First-principles data

organosilicate glass (SiCOH) with CH2 as a quarter of its bridges (modelled as Si32C16O48H32), reaction Si-C + HF → Si-F + H-C of one molecule with one Si-C bond, at one 1.86 Å bond picked for a low transition state, with the attacked Si bonded to 2 O and 2 C, and the leaving C to 2 H and 2 Si at angles of 105°, 106° and 126° to the bond by r2SCAN+rVV10 (remark: the glass is a bond-switching model) → zero-point vibrational energy correction for the pre-reactive complex with respect to the separated molecule and glass 0.09 eV, ZPE(TS) − ZPE(free gas) − ZPE(empty glass) 0.01 eV, reaction-energy zero-point correction ΔZPE (free gas and pristine glass as reference) 0.12 eV
porous organosilicate glass (SiCOH) with two methyl groups to three Si (modelled as Si27C18O45H54), reaction Si-O + HBr → Si-Br + H-O of one molecule with one Si-O bond, at one 1.62 Å bond picked as typical, with the attacked Si bonded to 3 O and 1 C, and the leaving O to 2 Si at an angle of 141° to the bond by r2SCAN+rVV10 (remark: the glass is a bond-switching model) → zero-point vibrational energy correction for the pre-reactive complex with respect to the separated molecule and glass 0.04 eV, reaction-energy zero-point correction ΔZPE (free gas and pristine glass as reference) 0.13 eV
hydrogenated amorphous silicon carbonitride (a-SiCN:H, 39 at.% H, Si$_{36}$N$_{22}$C$_{28}$H$_{54}$ cell), reaction Si-CH3 + H2O → Si-OH + CH4 of one molecule with one Si-CH3 bond, representative scissile bond of 1.86 Å, attacked Si center bearing 2 N and 2 C, departing C bearing 3 H and 1 Si, angled 110°, 110° and 113° from that bond by r2SCAN+rVV10 (remark: the glass is a bond-switching model) → zero-point vibrational energy correction for the pre-reactive complex with respect to the separated molecule and glass 0.08 eV, ZPE(TS) − ZPE(free gas) − ZPE(empty glass) -0.01 eV, ZPVE correction to the reaction energy (free molecule and guest-free glass as reactants, by-product released to the gas phase) 0.03 eV
Al$_{2}$O$_{3}$ (amorphous), reaction Al-O + H2O → Al-OH + H-O of one molecule with one Al-O bond, bond selected as typical, Al–O distance 1.78 Å, first shell of 5 O for the attacked Al and 3 Al for the leaving O, Al–O–Al angles involving the bond 129°, 136° by r2SCAN+rVV10 (remark: a learned potential made the glass; other bonds change too) → zero-point vibrational energy correction for the pre-reactive complex with respect to the separated molecule and glass 0.15 eV
organosilica glass (SiCOH) with Si:CH3 = 3:1 (model composition Si$_{30}$C$_{10}$O$_{55}$H$_{30}$), reaction Si-O + HCl → Si-Cl + H-O of one molecule with one Si-O bond, attack at the Si of one SiO3C1 unit, 1.63 Å bond taken as typical, leaving O shared by 2 Si with a bridging angle of 144° by r2SCAN+rVV10 (remark: the glass is a bond-switching model) → zero-point vibrational energy correction for the pre-reactive complex with respect to the separated molecule and glass 0.06 eV, reaction-energy zero-point correction ΔZPE (free gas and pristine glass as reference) 0.14 eV
B- and P-doped silica glass with B:P:Si = 3:2:14 (simulated as Si$_{28}$B$_{6}$P$_{4}$O$_{75}$), reaction P=O + NH3 → P(NH2)-OH of one molecule with one P=O bond, at one 1.46 Å bond picked for a low product, with the attacked P bonded to 4 O, and the double bond's O to 1 P by r2SCAN+rVV10 (remark: the glass is a bond-switching model; other bonds change too) → zero-point vibrational energy correction for the pre-reactive complex with respect to the separated molecule and glass 0.20 eV, reaction-energy zero-point correction ΔZPE (free gas and pristine glass as reference) 0.12 eV
SiO$_{2}$ (amorphous), reaction Si-O + HF → Si-F + H-O of one molecule with one Si-O bond, scission of a representative 1.63 Å bond, with 4 O around the attacked silicon and 2 Si subtending 126° at the leaving oxygen by r2SCAN+rVV10 (remark: a learned potential made the glass) → zero-point vibrational energy correction for the pre-reactive complex with respect to the separated molecule and glass 0.07 eV, reaction-energy zero-point correction ΔZPE (free gas and pristine glass as reference) 0.11 eV
PSG with a 1:8 P:Si atomic ratio (modeled as Si$_{32}$P$_{4}$O$_{74}$), reaction P-O + HF → P-F + H-O of one molecule with one P-O bond, site selected for a low-lying product state, P–O distance 1.59 Å, first shell of 4 O for the attacked P and 2 P for the leaving O, P–O–P = 132° by r2SCAN+rVV10 (remark: the glass is a bond-switching model) → zero-point vibrational energy correction for the pre-reactive complex with respect to the separated molecule and glass 0.08 eV, reaction-energy zero-point correction ΔZPE (free gas and pristine glass as reference) 0.11 eV
fluorosilicate glass (SiOF) with 7 atomic percent fluorine (model composition Si$_{36}$F$_{8}$O$_{68}$), reaction Si-O + HCl → Si-Cl + H-O of one molecule with one Si-O bond, scission of a representative 1.62 Å bond, with 4 O around the attacked silicon and 2 Si subtending 142° at the leaving oxygen by r2SCAN+rVV10 (remark: the glass is a bond-switching model) → zero-point vibrational energy correction for the pre-reactive complex with respect to the separated molecule and glass 0.03 eV, reaction-energy zero-point correction ΔZPE (free gas and pristine glass as reference) 0.12 eV